Relaxed structures from a DFT study of an O vacancy near the interface of HfO2/SiO2 on Si(001)

They can include metastable forms and reference structures, such as a clean host or a free molecule. Learned potentials proposed many of the starting structures, and made any amorphous part.

A periodic cell (H4Hf33O129Si122, charge +2), relaxed in r2SCAN:
288
Lattice="10.8885 0 0 0 10.8885 0 1.0762 -0.3654 37.9438" pbc="T T T"
O 2.839 2.759 0.064
O 8.327 8.131 0.127
Si 4.012 3.89 0.249
Si 9.443 9.313 0.249
Si 1.598 1.754 0.423
Si 2.013 7.12 0.425
Si 4.114 9.434 0.409
Si 7.21 7.001 0.49
Si 7.485 1.843 0.556
Si 9.174 3.61 0.58
Si 0.234 8.211 1.544
Si 2.841 0.09 1.614
Si 5.66 2.835 1.635
Si 8.468 0.062 1.692
Si 3.037 5.498 1.714
Si 5.642 8.232 1.726
Si 0.103 2.806 1.831
Si 8.321 5.421 1.784
Si 4.276 1.426 2.97
Si 9.79 6.836 2.99
Si 1.536 9.579 2.998
Si 7.037 9.609 3.036
Si 6.929 4.146 3.143
Si 1.562 4.195 3.058
Si 4.358 6.839 3.118
Si 9.784 1.332 3.17
Si 5.637 0.069 4.372
Si 8.353 2.744 4.421
Si 2.932 2.781 4.369
Si 0.224 5.532 4.43
Si 2.922 8.225 4.373
Si 8.41 8.207 4.361
Si 0.26 -0.003 4.483
Si 5.659 5.508 4.528
Si 1.614 1.414 5.781
Si 6.993 1.401 5.771
Si 4.262 4.121 5.792
Si 9.741 4.129 5.759
Si 1.581 6.883 5.773
Si 7.07 6.877 5.799
Si 9.745 9.538 5.785
Si 4.294 9.581 5.75
Si 8.374 0.037 7.104
Si 2.962 0.056 7.148
Si 0.224 2.771 7.122
Si 5.649 2.768 7.127
Si 2.924 5.511 7.126
Si 5.673 8.232 7.128
Si 8.407 5.488 7.153
Si 0.219 8.199 7.152
Si 4.33 1.415 8.513
Si 9.731 1.399 8.466
Si 7.013 4.12 8.487
Si 1.577 4.154 8.482
Si 4.309 6.848 8.484
Si 9.761 6.845 8.527
Si 1.585 9.565 8.49
Si 7.043 9.585 8.495
Si 11.073 0.017 9.82
Si 8.363 2.745 9.842
Si 2.973 2.822 9.825
Si 2.967 8.218 9.85
Si 5.71 0.061 9.861
Si 5.666 5.485 9.853
Si 11.118 5.483 9.876
Si 8.386 8.216 9.868
Si 1.584 1.415 11.062
Si 9.705 4.121 11.183
Si 1.605 6.858 11.214
Si 7.01 6.853 11.215
Si 4.374 9.569 11.193
Si 7.047 1.394 11.279
Si 4.337 4.141 11.263
Si 9.725 9.573 11.26
Si 2.989 0.122 12.394
Si 11.084 2.692 12.419
Si 5.699 2.765 12.649
Si 2.987 5.55 12.599
Si 8.367 5.501 12.565
Si 5.703 8.215 12.63
Si 11.131 8.213 12.576
Si 8.351 -0.002 12.691
Si 1.55 4.074 13.702
Si 1.696 9.642 13.744
Si 4.305 1.345 13.924
Si 9.817 1.359 13.917
Si 9.757 6.851 13.933
Si 7.047 4.154 14.014
Si 4.282 6.942 14.049
Si 7.026 9.52 14.154
Si 2.648 2.548 15.05
Si 10.965 5.216 15.068
Si 0.589 0.223 15.16
Si 8.766 3.008 15.171
Si 3.311 8.802 15.211
Si 5.118 10.435 15.239
Si 5.89 5.79 15.303
Si 8.261 7.881 15.457
O 1.596 1.429 15.628
O 9.874 4.12 15.7
O 7.083 6.8 15.784
H 0.867 5.841 16.154
O 3.091 3.377 16.388
O 8.21 2.224 16.504
H 5.384 -0.021 16.643
O 11.224 10.282 16.567
O 5.177 5.394 16.723
O 2.523 8.676 16.687
O 8.929 8.131 16.963
Si 1.312 9.384 17.514
Si 2.62 3.415 17.925
Si 7.898 2.721 17.998
O 6.476 3.495 17.96
O 10.057 5.943 18.002
O 1.093 3.996 18.075
Si 5.341 4.633 18.117
Si 9.824 7.537 18.176
O 11.259 8.274 18.231
O 2.715 1.927 18.538
O 9.237 3.508 18.524
O 3.845 4.236 18.642
Si 10.527 4.517 18.617
O 1.983 10.277 18.699
O 7.578 1.478 18.964
O 5.987 5.552 19.302
Si 2.097 0.794 19.477
O 9.071 7.766 19.646
O 0.6 1.332 19.873
O 6.758 10.082 20.005
O 10.757 4.754 20.208
Si 7.601 0.571 20.271
O 9.182 0.286 20.577
O 2.962 0.622 20.842
Si 6.39 5.164 20.812
Si 10.482 1.073 21.076
O 7.85 4.567 21.174
Si 9.25 8.01 21.228
Hf 6.038 8.773 21.251
O 5.279 4.137 21.45
O 6.361 6.641 21.518
O 7.072 1.264 21.635
O 3.258 5.761 21.679
O 10.349 9.033 21.663
Hf 9.775 4.489 21.807
O 4.18 8.24 21.924
O 10.106 2.439 21.959
O 7.871 8.519 22.043
O 9.415 6.603 22.101
O 1.568 7.729 22.146
O 2.8 3.156 22.161
Si 3.869 4.349 22.176
O 11.252 0.362 22.337
Si 3.026 7.195 22.362
O 5.5 10.218 22.561
Hf 3.086 1.071 22.739
Hf 0.737 9.27 23.124
O 11.327 4.826 23.197
Hf 7.622 6.611 23.267
O 2.646 9.975 23.301
Hf 6.577 0.85 23.493
O 4.865 1.909 23.555
O 6.499 4.982 23.799
O 1.653 1.876 23.884
O 3.852 4.56 23.856
Hf 10.483 1.582 23.968
O 8.438 1.958 24.033
O 8.884 4.854 23.958
O 3.351 7.196 24.049
O 5.916 7.587 24.037
Hf 4.483 9.175 24.084
Hf 1.859 3.88 24.252
Hf 10.414 6.044 24.746
O 11.47 7.847 24.661
O 10.654 10.625 24.716
O 8.719 7.43 24.786
Hf 5.1 5.908 24.918
O 6.206 10.147 24.9
Hf 7.532 3.586 24.993
O 3.691 0.371 25.124
O 11.008 3.099 25.336
O 6.552 1.675 25.527
O 1.359 5.515 25.538
Hf 4.528 2.192 25.7
O 5.616 4.013 25.921
Hf 2.151 7.373 25.961
O 3.728 8.776 26.019
O 2.732 3.133 26.114
O 6.677 6.275 26.346
O 3.753 5.97 26.415
O 8.623 9.748 26.522
O 9.743 5.961 26.615
Hf 6.838 10.624 26.735
Hf 8.297 7.565 26.774
Hf 10.538 10.435 26.767
O 1.461 0.793 26.882
O 8.004 3.733 26.905
O 1.279 9.116 26.873
Hf 3.032 10.48 26.906
O 9.931 1.454 27.035
Hf 0.933 2.733 27.208
O 4.688 0.915 27.372
O 6.498 8.803 27.548
Hf 6.542 4.871 27.858
O 9.984 7.868 28.044
O 2.048 6.907 28.076
O 7.253 1.122 28.184
O 10.376 3.895 28.23
Hf 3.434 5.42 28.221
Hf 8.864 2.468 28.381
O 4.879 3.671 28.409
O 7.978 6.165 28.568
O 2.161 3.921 28.715
Hf 9.919 5.834 28.775
O 5.107 6.344 28.874
O 2.748 9.698 28.886
O 10.56 10.258 28.85
Hf 0.835 8.468 28.976
Hf 5.582 1.873 29.165
O 11.71 1.763 29.315
O 7.285 3.459 29.392
Hf 5.743 8.297 29.357
O 5.409 10.436 29.627
O 3.707 1.455 29.89
O 11.113 6.863 30.115
O 9.236 1.855 30.281
Hf 2.203 2.708 30.298
O 7.328 8.179 30.374
Hf 3.634 10.324 30.505
Hf 10.764 0.377 30.581
O 9.519 4.684 30.762
O 4.404 8.446 30.892
O 11.745 9.327 30.887
O 5.833 2.477 31.197
Hf 7.911 3.234 31.403
O 1.756 0.904 31.617
O 1.124 3.889 31.613
O 3.595 3.683 31.744
Si 7.625 8.387 31.948
Si 10.56 4.563 31.985
O 6.988 4.898 32.077
O 9.752 -0.026 32.246
O 2.419 7.13 32.159
O 9.099 7.837 32.19
Hf 11.076 7.862 32.162
O 7.328 9.924 32.335
Si 4.765 2.728 32.401
O 7.771 1.689 32.604
O 3.198 9.892 32.647
Hf 2.498 5.22 32.688
O 11.179 5.851 32.734
O 4.031 1.316 32.752
O 6.416 7.557 32.756
Si 8.303 0.209 32.934
Si 2.631 0.498 32.973
O 9.789 3.557 33.028
O 4.652 5.94 33.009
Hf 4.047 7.968 32.951
Si 6.322 5.901 33.128
O 5.301 3.382 33.784
O 11.173 8.71 33.921
O 1.853 0.729 34.323
O 8.18 0.058 34.549
O 7.154 5.821 34.51
O 2.358 5.186 34.558
Si 9.952 3.426 34.723
O 3.309 7.629 34.757
O 11.475 2.859 35.035
O 8.732 2.509 35.188
O 9.607 4.916 35.224
O 9.211 7.475 35.193
O 3.411 2.535 35.258
Si 5.035 2.821 35.337
O 6.134 1.604 35.41
Si 10.689 8.172 35.376
Si 7.741 1.263 35.547
Si 1.902 1.919 35.459
Si 8.461 6.061 35.479
Si 2.373 6.516 35.531
O 11.75 7.009 35.755
O 5.38 3.834 36.556
O 10.755 9.279 36.572
O 1.842 1.242 36.911
O 8.069 0.844 37.048
O 2.849 5.957 36.95
O 7.859 5.996 36.971
H 5.829 9.636 37.131
H 10.711 3.659 37.178
O 4.1 7.939 37.859

A periodic cell (H4Hf33O129Si122, charge +2), relaxed in HSE06:
288
Lattice="10.8885 0 0 0 10.8885 0 1.0762 -0.3654 37.9438" pbc="T T T"
O 2.832 2.734 0.095
O 8.322 8.109 0.16
Si 4 3.865 0.271
Si 9.435 9.29 0.27
Si 1.593 1.728 0.442
Si 2.006 7.108 0.444
Si 4.107 9.418 0.436
Si 7.203 6.983 0.51
Si 7.472 1.822 0.582
Si 9.158 3.584 0.613
Si 2.833 0.072 1.639
Si 0.225 8.192 1.564
Si 8.457 0.038 1.708
Si 5.647 2.814 1.657
Si 3.025 5.478 1.726
Si 5.633 8.21 1.744
Si 0.093 2.781 1.845
Si 8.309 5.401 1.805
Si 4.266 1.407 2.989
Si 9.781 6.815 3.003
Si 1.525 9.56 3.014
Si 1.551 4.174 3.068
Si 4.348 6.815 3.13
Si 7.027 9.588 3.051
Si 9.774 1.309 3.18
Si 6.917 4.127 3.158
Si 5.628 0.049 4.382
Si 8.344 2.723 4.425
Si 2.921 2.763 4.378
Si 0.214 5.511 4.437
Si 2.913 8.204 4.38
Si 8.401 8.187 4.369
Si 0.249 -0.024 4.495
Si 5.647 5.488 4.54
Si 1.603 1.395 5.786
Si 6.984 1.382 5.774
Si 4.25 4.101 5.798
Si 9.73 4.108 5.761
Si 1.572 6.863 5.776
Si 7.061 6.857 5.804
Si 9.735 9.517 5.791
Si 4.285 9.561 5.754
Si 2.953 0.037 7.147
Si 8.365 0.018 7.103
Si 5.64 2.748 7.126
Si 0.213 2.752 7.122
Si 2.914 5.493 7.126
Si 5.664 8.213 7.128
Si 8.398 5.468 7.153
Si 0.21 8.178 7.152
Si 4.321 1.395 8.51
Si 9.721 1.38 8.462
Si 1.567 4.135 8.477
Si 7.004 4.1 8.482
Si 4.3 6.829 8.48
Si 9.752 6.825 8.523
Si 1.577 9.546 8.485
Si 7.033 9.566 8.49
Si 11.063 -0.003 9.809
Si 8.353 2.726 9.834
Si 2.963 2.804 9.815
Si 5.656 5.465 9.842
Si 2.959 8.2 9.842
Si 5.702 0.042 9.853
Si 11.11 5.464 9.868
Si 8.376 8.197 9.858
Si 1.574 1.396 11.047
Si 4.327 4.123 11.25
Si 9.695 4.104 11.17
Si 1.597 6.84 11.202
Si 6.999 6.835 11.199
Si 4.367 9.549 11.182
Si 9.716 9.555 11.246
Si 7.038 1.375 11.268
Si 2.982 0.106 12.374
Si 11.073 2.672 12.399
Si 8.357 5.486 12.544
Si 5.689 2.748 12.63
Si 2.981 5.534 12.583
Si 5.697 8.194 12.614
Si 11.121 8.195 12.557
Si 8.343 -0.022 12.673
Si 1.541 4.057 13.675
Si 1.69 9.624 13.718
Si 4.295 1.328 13.902
Si 9.806 1.34 13.896
Si 9.745 6.835 13.909
Si 7.038 4.139 13.987
Si 4.277 6.924 14.032
Si 7.021 9.497 14.132
Si 2.636 2.533 15.024
Si 10.949 5.195 15.035
Si 0.584 0.207 15.128
Si 8.751 2.99 15.145
Si 3.308 8.788 15.179
Si 5.113 10.416 15.205
Si 5.889 5.772 15.284
Si 8.254 7.864 15.441
O 1.584 1.414 15.589
O 9.858 4.102 15.658
O 7.077 6.785 15.759
H 0.843 5.814 16.128
O 3.067 3.362 16.364
O 8.194 2.217 16.482
O 11.225 10.268 16.535
H 5.379 -0.046 16.61
O 5.193 5.363 16.707
O 2.526 8.671 16.658
O 8.922 8.111 16.947
Si 1.314 9.376 17.481
Si 2.607 3.408 17.901
Si 7.9 2.706 17.98
O 6.473 3.468 17.965
O 10.06 5.939 17.996
O 1.09 4.002 18.064
Si 5.342 4.609 18.103
Si 9.827 7.531 18.159
O 11.261 8.266 18.194
O 2.683 1.922 18.515
O 9.234 3.504 18.489
O 3.842 4.215 18.613
Si 10.522 4.51 18.604
O 1.977 10.27 18.667
O 7.604 1.463 18.952
O 5.977 5.526 19.295
Si 2.078 0.782 19.449
O 9.097 7.77 19.636
O 0.579 1.3 19.86
O 6.75 10.077 19.992
O 10.734 4.727 20.197
Si 7.593 0.562 20.262
O 9.168 0.272 20.595
O 2.945 0.621 20.81
Si 6.374 5.153 20.808
Si 10.473 1.057 21.072
O 7.831 4.567 21.186
Si 9.252 7.995 21.221
Hf 6.032 8.758 21.229
O 5.261 4.135 21.449
O 6.338 6.629 21.508
O 7.051 1.257 21.618
O 3.247 5.764 21.685
O 10.334 9.017 21.698
Hf 9.763 4.478 21.802
O 4.18 8.239 21.924
O 10.102 2.424 21.952
O 7.862 8.486 22.016
O 9.409 6.586 22.089
O 1.574 7.741 22.145
O 2.789 3.163 22.152
Si 3.856 4.352 22.177
O 11.254 0.356 22.331
Si 3.026 7.199 22.364
O 5.537 10.18 22.564
Hf 3.05 1.078 22.703
Hf 0.742 9.271 23.13
O 11.303 4.809 23.201
Hf 7.609 6.598 23.253
O 2.659 9.986 23.291
Hf 6.567 0.842 23.478
O 4.83 1.862 23.54
O 6.49 4.974 23.806
O 1.639 1.885 23.869
O 3.842 4.553 23.854
Hf 10.478 1.583 23.962
O 8.428 1.954 24.029
O 8.87 4.849 23.952
O 3.348 7.198 24.046
O 5.91 7.571 24.041
Hf 4.484 9.168 24.082
Hf 1.846 3.881 24.26
Hf 10.4 6.043 24.738
O 11.465 7.847 24.662
O 10.659 10.634 24.72
O 8.707 7.411 24.777
Hf 5.094 5.897 24.926
O 6.188 10.154 24.909
Hf 7.518 3.581 24.996
O 3.666 0.364 25.16
O 11.005 3.083 25.341
O 6.532 1.681 25.499
O 1.345 5.516 25.525
Hf 4.509 2.171 25.689
O 5.604 4.007 25.928
Hf 2.144 7.369 25.964
O 3.713 8.772 26.016
O 2.717 3.126 26.11
O 3.737 5.968 26.414
O 6.667 6.268 26.352
O 8.622 9.742 26.519
O 9.734 5.961 26.611
Hf 6.836 10.616 26.738
Hf 8.293 7.552 26.771
Hf 10.537 10.436 26.772
O 1.456 0.783 26.907
O 7.988 3.722 26.911
O 1.274 9.111 26.883
Hf 3.026 10.469 26.924
O 9.931 1.451 27.053
Hf 0.924 2.72 27.216
O 4.687 0.922 27.377
O 6.506 8.802 27.559
Hf 6.535 4.867 27.862
O 9.979 7.853 28.047
O 2.034 6.893 28.073
O 7.241 1.124 28.176
O 10.368 3.889 28.233
Hf 3.426 5.411 28.221
Hf 8.853 2.465 28.387
O 4.877 3.678 28.425
O 7.975 6.159 28.564
O 2.161 3.908 28.726
Hf 9.915 5.83 28.773
O 5.092 6.346 28.87
O 2.74 9.681 28.907
O 10.557 10.246 28.852
Hf 0.825 8.46 28.982
Hf 5.573 1.873 29.165
O 11.701 1.759 29.337
O 7.276 3.448 29.401
Hf 5.744 8.293 29.366
O 5.399 10.421 29.619
O 3.706 1.445 29.9
O 11.102 6.855 30.118
O 9.218 1.838 30.28
Hf 2.2 2.695 30.312
O 7.322 8.175 30.392
Hf 3.638 10.316 30.515
Hf 10.752 0.365 30.586
O 9.521 4.656 30.787
O 4.413 8.446 30.908
O 11.715 9.314 30.894
O 5.828 2.469 31.21
Hf 7.903 3.221 31.412
O 1.754 0.887 31.624
O 1.13 3.878 31.627
O 3.593 3.676 31.757
Si 10.565 4.543 32.004
Si 7.626 8.38 31.962
O 6.99 4.883 32.105
O 2.427 7.119 32.174
O 9.097 7.828 32.199
Hf 11.069 7.848 32.174
O 9.746 -0.027 32.255
Si 4.76 2.719 32.412
O 7.332 9.913 32.355
O 7.771 1.679 32.613
Hf 2.499 5.212 32.705
O 11.187 5.836 32.735
O 3.201 9.887 32.654
O 4.022 1.309 32.755
O 6.421 7.546 32.771
Si 8.302 0.203 32.948
Si 2.628 0.488 32.98
O 4.661 5.936 33.025
Hf 4.053 7.958 32.964
O 9.812 3.542 33.059
Si 6.328 5.893 33.147
O 5.286 3.363 33.801
O 11.159 8.69 33.936
O 1.852 0.722 34.329
O 7.157 5.817 34.528
O 8.178 0.05 34.561
O 2.366 5.188 34.572
Si 9.963 3.409 34.749
O 3.32 7.624 34.77
O 11.482 2.844 35.073
O 8.748 2.485 35.205
O 9.219 7.45 35.219
O 3.414 2.505 35.281
O 9.6 4.893 35.252
O 6.142 1.595 35.419
Si 5.034 2.799 35.354
Si 10.69 8.155 35.394
Si 1.906 1.895 35.479
Si 8.461 6.044 35.502
Si 2.385 6.515 35.544
Si 7.746 1.252 35.563
O 11.764 7.006 35.768
O 5.372 3.801 36.58
O 10.748 9.254 36.596
O 1.85 1.21 36.925
O 2.852 5.958 36.965
O 7.856 5.984 36.989
O 8.062 0.841 37.066
H 10.681 3.626 37.205
H 5.82 9.621 37.158
O 4.088 7.931 37.892

A periodic cell (H4Hf33O129Si122, charge +1, net moment 1 μB), relaxed in HSE06:
288
Lattice="10.8885 0 0 0 10.8885 0 1.0762 -0.3654 37.9438" pbc="T T T"
O 2.856 2.723 0.128
O 8.325 8.108 0.187
Si 4.029 3.85 0.284
Si 9.458 9.27 0.27
Si 1.604 1.725 0.431
Si 2.011 7.069 0.391
Si 4.108 9.397 0.428
Si 7.205 6.975 0.5
Si 7.501 1.807 0.58
Si 9.174 3.576 0.618
Si 0.242 8.157 1.548
Si 2.834 0.055 1.628
Si 8.477 0.021 1.71
Si 5.668 2.789 1.66
Si 3.03 5.464 1.714
Si 5.637 8.197 1.742
Si 0.105 2.766 1.849
Si 8.309 5.39 1.801
Si 4.273 1.385 2.983
Si 9.787 6.799 2.996
Si 1.531 9.536 3.003
Si 7.034 9.575 3.046
Si 1.561 4.162 3.065
Si 4.346 6.803 3.123
Si 9.784 1.295 3.185
Si 6.925 4.111 3.159
Si 5.633 0.031 4.38
Si 2.928 2.746 4.373
Si 8.351 2.709 4.428
Si 0.217 5.494 4.434
Si 2.916 8.191 4.379
Si 8.406 8.171 4.364
Si 5.646 5.472 4.534
Si 0.256 10.842 4.49
Si 1.607 1.378 5.781
Si 6.985 1.367 5.773
Si 4.252 4.086 5.797
Si 9.735 4.094 5.763
Si 1.572 6.849 5.774
Si 7.061 6.842 5.798
Si 4.288 9.546 5.755
Si 9.737 9.502 5.789
Si 2.954 0.022 7.147
Si 8.365 0.002 7.103
Si 0.215 2.734 7.121
Si 5.64 2.733 7.127
Si 2.913 5.477 7.125
Si 5.665 8.196 7.127
Si 8.397 5.453 7.151
Si 0.21 8.163 7.152
Si 4.319 1.382 8.511
Si 9.72 1.366 8.463
Si 1.565 4.12 8.478
Si 7.003 4.086 8.484
Si 4.298 6.814 8.48
Si 9.749 6.811 8.524
Si 1.574 9.533 8.486
Si 7.032 9.552 8.491
Si 11.06 -0.017 9.812
Si 8.351 2.712 9.836
Si 2.959 2.789 9.819
Si 5.652 5.45 9.844
Si 2.956 8.186 9.842
Si 5.699 0.028 9.854
Si 11.104 5.448 9.87
Si 8.372 8.182 9.861
Si 1.567 1.383 11.053
Si 9.689 4.089 11.177
Si 1.591 6.826 11.202
Si 6.993 6.821 11.202
Si 4.36 9.538 11.184
Si 9.711 9.541 11.248
Si 7.032 1.362 11.271
Si 4.321 4.11 11.254
Si 2.974 0.092 12.381
Si 11.066 2.658 12.409
Si 5.681 2.733 12.636
Si 2.973 5.521 12.587
Si 8.347 5.47 12.551
Si 5.688 8.183 12.616
Si 11.115 8.179 12.559
Si 8.335 -0.036 12.677
Si 1.534 4.045 13.683
Si 1.678 9.611 13.723
Si 4.286 1.316 13.909
Si 9.793 1.328 13.905
Si 9.737 6.822 13.912
Si 7.022 4.128 13.997
Si 4.265 6.918 14.035
Si 7.011 9.483 14.135
Si 2.627 2.522 15.038
Si 10.939 5.183 15.041
Si 0.57 0.191 15.136
Si 8.734 2.975 15.156
Si 3.291 8.778 15.192
Si 5.102 10.402 15.21
Si 5.869 5.765 15.293
Si 8.247 7.851 15.445
O 1.573 1.399 15.584
O 9.845 4.089 15.65
O 7.068 6.772 15.752
H 0.832 5.803 16.134
O 3.049 3.341 16.38
O 8.175 2.207 16.49
O 11.215 10.258 16.542
H 5.375 -0.06 16.613
O 5.155 5.384 16.71
O 2.508 8.664 16.666
O 8.914 8.102 16.942
Si 1.3 9.371 17.502
Si 2.589 3.397 17.923
O 6.466 3.508 17.932
Si 7.873 2.713 17.988
O 10.046 5.933 17.992
O 1.071 3.996 18.068
Si 5.321 4.629 18.111
Si 9.805 7.523 18.172
O 11.24 8.262 18.203
O 2.667 1.915 18.543
O 9.22 3.495 18.482
O 3.826 4.214 18.613
Si 10.504 4.507 18.621
O 1.972 10.268 18.675
O 7.525 1.481 18.951
O 5.948 5.548 19.297
Si 2.064 0.773 19.484
O 9.049 7.763 19.628
O 11.449 1.278 19.872
O 6.69 10.078 19.982
O 10.713 4.732 20.204
Si 7.552 0.552 20.25
O 9.136 0.254 20.508
O 2.927 0.613 20.841
Si 6.37 5.173 20.81
Si 10.417 1.039 21.058
O 7.816 4.545 21.134
Si 9.212 7.99 21.22
Hf 6.004 8.784 21.272
O 5.266 4.152 21.454
O 6.351 6.648 21.512
O 7.059 1.233 21.625
O 3.248 5.768 21.697
O 10.342 8.97 21.657
Hf 9.726 4.472 21.813
O 10.055 2.417 21.916
O 4.162 8.237 21.933
O 7.846 8.531 22.029
O 9.341 6.579 22.076
O 2.82 3.165 22.183
Si 3.874 4.368 22.206
O 1.56 7.719 22.17
O 11.121 0.31 22.332
Si 3.017 7.196 22.393
O 5.454 10.236 22.572
Hf 3.103 1.055 22.745
Hf 0.709 9.255 23.138
O 11.281 4.809 23.172
Hf 7.582 6.622 23.302
O 2.613 9.977 23.292
Hf 6.572 0.853 23.502
O 4.865 1.917 23.557
O 1.605 1.843 23.785
O 6.468 5.002 23.84
Hf 10.448 1.563 23.946
O 3.842 4.584 23.871
O 8.412 1.98 24.015
O 8.853 4.867 23.953
O 3.344 7.204 24.07
O 5.887 7.593 24.062
Hf 4.458 9.191 24.115
Hf 1.84 3.851 24.207
Hf 10.414 6.042 24.733
O 11.46 7.843 24.677
O 10.641 10.627 24.73
O 8.716 7.432 24.783
O 6.217 10.158 24.894
Hf 7.505 3.603 25.016
Hf 5.057 5.916 24.989
O 3.709 0.339 25.104
O 10.999 3.078 25.287
O 6.555 1.685 25.514
O 1.366 5.502 25.484
Hf 4.521 2.192 25.69
O 2.707 3.053 25.979
O 5.588 4.01 25.957
Hf 2.146 7.342 26.006
O 3.708 8.776 26.031
O 6.681 6.28 26.356
O 3.752 6.008 26.522
O 8.619 9.762 26.522
O 9.768 5.99 26.61
Hf 6.84 -0.245 26.739
Hf 8.302 7.575 26.779
Hf 10.536 10.44 26.782
O 1.458 0.785 26.875
O 7.983 3.755 26.917
O 1.28 9.126 26.884
Hf 3.026 10.48 26.916
O 9.933 1.464 27.048
Hf 0.926 2.725 27.173
O 4.681 0.937 27.362
O 6.504 8.833 27.56
Hf 6.517 4.913 27.901
O 9.981 7.907 28.035
O 1.97 6.903 28.084
O 7.252 1.144 28.176
O 10.374 3.912 28.215
Hf 8.864 2.497 28.378
Hf 3.405 5.462 28.412
O 4.871 3.72 28.495
O 2.176 3.862 28.473
O 8.012 6.176 28.561
Hf 9.947 5.859 28.76
O 5.183 6.398 28.88
O 2.768 9.711 28.887
O 10.593 10.303 28.864
Hf 0.832 8.503 28.983
Hf 5.591 1.885 29.188
O 0.881 1.826 29.344
O 7.286 3.466 29.406
Hf 5.767 8.342 29.383
O 5.405 10.487 29.639
O 3.726 1.49 29.898
O 11.081 6.921 30.125
Hf 2.299 2.862 30.225
O 9.252 1.874 30.271
O 7.367 8.227 30.38
Hf 3.619 10.366 30.52
Hf 10.837 0.447 30.582
O 9.539 4.673 30.774
O 4.431 8.501 30.908
O 0.886 9.365 30.888
O 5.861 2.481 31.233
Hf 7.929 3.244 31.402
O 1.869 0.908 31.608
O 1.124 3.849 31.604
O 3.577 3.546 31.903
Si 7.684 8.42 31.949
Si 10.59 4.555 31.983
O 7.043 4.916 32.093
O 2.426 7.21 32.209
O 9.148 7.865 32.199
Hf 11.129 7.885 32.159
O 9.83 0.051 32.264
O 7.411 9.957 32.341
Si 4.815 2.665 32.469
Hf 2.539 5.238 32.547
O 7.82 1.717 32.633
O 11.228 5.857 32.677
O 3.203 9.885 32.674
O 4.153 1.224 32.83
O 6.478 7.588 32.757
Si 8.376 0.244 32.94
Si 2.69 0.507 32.984
O 4.706 5.969 32.957
Hf 4.072 7.992 32.957
O 9.837 3.58 33.068
Si 6.365 5.937 33.11
O 5.375 3.349 33.831
O 11.181 8.724 33.939
O 1.89 0.775 34.318
O 2.427 5.225 34.448
O 7.176 5.85 34.513
O 8.243 0.071 34.556
Si 9.997 3.438 34.743
O 3.391 7.643 34.789
O 11.519 2.888 35.093
O 8.799 2.503 35.231
O 9.249 7.464 35.235
O 3.467 2.526 35.314
O 9.619 4.912 35.267
Si 5.09 2.802 35.369
Si 10.733 8.152 35.378
O 6.193 1.593 35.465
Si 1.946 1.936 35.469
Si 8.476 6.063 35.486
Si 2.433 6.501 35.471
Si 7.802 1.259 35.561
O 11.811 7 35.728
O 5.418 3.796 36.612
O 10.789 9.229 36.61
O 1.872 1.237 36.917
O 2.872 5.927 36.91
O 7.861 5.997 36.978
O 8.122 0.825 37.065
H 10.708 3.625 37.22
H 5.828 9.605 37.158
O 4.097 7.906 37.888
